Calculated properties

compound; space group; case; functional; electron affinity (EA) [eV]
zinc-blende MgSe; F-43m; (110) surface, 8.4 Å film; PBE+D3(BJ)+SOC; 3.46